Simulation summary

C11H15NO4 [P21] by r2SCAN+rVV10 → formation energy per atom -0.34 eV atom⁻¹